SiC (polytype 3C, space group F-43m, dopant Cd, Si-site dopant occupancy 3.12%, concentration 1.5×10²¹ cm⁻³), periodic impurity array (q = 0), undoped r2SCAN latt. params., site sym. -43m by r²SCAN (remark: not checked against measurements) -> mean nearest-neighbor distance of Cd 2.156 Å, displacement of Cd from the lattice site 0.00 Å, magnetic moment per dopant 2 μB, mean nearest-neighbor distance of the replaced atom in the undoped host 1.887 Å
HfZrO4 (Pc), fluorine dopant on an oxygen site (F_O), O position, neighbour shell 1 Hf + 2 Zr averaging 2.11 Å, spin moment 0 μB at q = +1, 1 μB at q = 0, metastable at q = +1 by HSE06 -> mass-weighted displacement ΔQ between the charge states (+1/0) 1.95 amu^½ Å, largest displacement of an atom between the charge states (+1/0) 0.19 Å
alpha-Al2O3, tellurium dopant on an oxygen site (Te_O), total magnetic moment 0 μB for q = +2 and 1 μB for q = +1 by r2SCAN + one-dimensional multiphonon theory with HSE06 coupling (remark: other routes probably dominate; such values missed their lab check badly, and real capture can be far faster) -> direct multiphonon capture cross-section at 300 K (electron capture at charge +2) 8.3e-23 cm²
oxygen interstitial close to the amorphous Al2O3/amorphous In3GaZn2O8 interface, interface 2, depth 5.0 Å into a-Al2O3, CN(Al) = 2 and CN(O) = 1 for charge 0, CN(Al) = 3 for charge -2 by HSE06 (remark: one site in one model; its depth differs with its charge; this method missed its lab check) -> effective correlation energy U (charge -1) -1.24 eV